Simulation summary

mBEEF predicts that A15 Cr3Ge has a N(E) within ~0.2 eV of E_F of 0.701 states/eV per atom.

WC predicts that Mg3Au4Al (I4/mmm) has a N(E) within ~0.2 eV of E_F of 0.252 states/eV per atom.

rVV10 predicts that Ta2ReS6 (Cm) has a N(E) within ~0.2 eV of E_F of 0.400 states/eV per atom, a polycrystalline shear modulus in the Voigt-Reuss-Hill approximation of 33.26 GPa, a polycrystalline Young's modulus (Hill) of 83.38 GPa and a Poisson's ratio (Hill) of 0.254.

LDA gives TiPt7 (I4/mmm) a N(E) within ~0.2 eV of E_F of 0.952 states/eV per atom.

r2SCAN gives AcAgSO6 (P312) a N(E) within ~0.2 eV of E_F of 0.876 states/eV per atom.

PBEsol predicts that Ru2Ni3Al3Si2 (Amm2) (+3% biaxial strain in the (001) plane) has a N(E) within ~0.2 eV of E_F of 0.354 states/eV per atom, an E(ε) − E(0) of 24.03 meV per atom and an average in-plane stress (tensile positive) of 10.04 GPa.

BLYP predicts that Ni3AgSb2Bi (Cm) has a N(E) within ~0.2 eV of E_F of 0.451 states/eV per atom.

WC gives Y6Ga2N (Fm-3m) a N(E) within ~0.2 eV of E_F of 0.686 states/eV per atom.

vdW-DF-C09 gives Y2GaAl4Si (Amm2) a N(E) within ~0.2 eV of E_F of 0.246 states/eV per atom.

r2SCAN+SOC predicts that B20 PtAl has a N(E) within ~0.2 eV of E_F of 0.191 states/eV per atom.

PBEsol+D3(BJ) gives TlOI (Pmmn) a N(E) within ~0.2 eV of E_F of 0.145 states/eV per atom.

r2SCAN gives LaBiS (P4/nmm) (-2.4% biaxial strain in the (001) plane, other dimensions held) (remark: doubtful: the k-mesh, or the interpolation on it, may be too coarse) a N(E) within ~0.2 eV of E_F of 0.084 states/eV per atom.

r2SCAN predicts that Ge3SiC2 (Imm2) (under 5 GPa pressure) has a N(E) within ~0.2 eV of E_F of 0.221 states/eV per atom.

PBEsol gives an isolated sheet of Mo3S4Se2 a N(E) within ~0.2 eV of E_F of 0.436 states/eV per atom, a spin polarization P close to the Fermi level of 20.29 % and a maximum site-projected spin moment of 0.762 Bohr magnetons.

r2SCAN predicts that Ca2Fe2N3 (C2/m) (uniaxial strain ε = -0.8% along [010]) has a N(E) within ~0.2 eV of E_F of 0.656 states/eV per atom, an E(ε) − E(0) of 0.348 meV per atom and a uniaxial stress σ (positive in tension) of -1.088 GPa.

r2SCAN predicts that Sn4Se5 (I4/m) has a N(E) within ~0.2 eV of E_F of 0.460 states/eV per atom.